Computed values

* orthorhombic Pb8 S1 Se7 [#47], neutral lead vacancy (site 4 of 4), cell size N_atoms = 32: PBEsol (remark: doubtful: the moment doesn't fit the electron count, so bands are partly filled on this k-mesh) computed widest gap near the Fermi level 0.278 eV, computed gap between filled and empty levels 0.000 eV
* tetragonal Ag1 As1 Li2 S4 [#121]: HSE06 hole mass (harmonic mean over directions) 1.239 m_e
* tetragonal Ir3 Mo1 Ti4 [#139], (100) face, 6.6 Å thick: r²SCAN+SOC (remark: doubtful: it includes the strain energy of another functional's geometry) surface energy 2.5 J/m2
* tetragonal Cr1 Cu2 Se4 [#111], vanadium atom occupying a chromium lattice site, 1 in every 4 substituted: PET-OMat-S (machine-learned potential) (remark: doubtful: it includes the strain energy of another functional's geometry) substitution energy -1.1 eV
* gahnite (ZnAl2O4), silver atom occupying an aluminum lattice site, 1 in every 8 substituted: r2SCAN net spin moment of the cell 2 μB, largest spin moment on one atom 0.771 μB
* trigonal Nb2 Pt3 S8 Se2 [#164], bismuth atom occupying a selenium lattice site, 1 in every 6 substituted: LDA (remark: doubtful: it includes the strain energy of another functional's geometry) substitution energy 0.7 eV
* orthorhombic As1 F6 H2 Li1 O1 [#74], silver atom occupying a lithium lattice site, 1 in every 4 substituted: SCAN+rVV10 (remark: doubtful: it includes the strain energy of another functional's geometry) substitution energy 4.6 eV
* orthorhombic B1 C3 K2 N3 [#43], (010) face, 13.3 Å thick: LDA ionization energy 4.0 eV
* tetragonal Pd5 Sc1 Zn4 [#123]: LDA (remark: doubtful: it includes the strain energy of another functional's geometry) energy of formation -0.6 eV/atom
* HfNb2Ti3C6 [C2/m], Si substituting for C (site 2 of 2), 1 in 18: HSE06 (remark: doubtful: it includes the strain energy of another functional's geometry) substitution energy 3.4 eV
* trigonal Cu2 Ir1 Mg3 [#164]: r²SCAN+SOC density of states within about 0.4 eV of the Fermi level 0.305 states/eV per atom
* akimotoite (MgSiO3), hafnium atom occupying a magnesium lattice site, 1 in every 14 substituted: WC (remark: doubtful: differences from other cells or methods may come from unequal k-meshes, smearings or other settings) largest spin moment on one atom 1.201 μB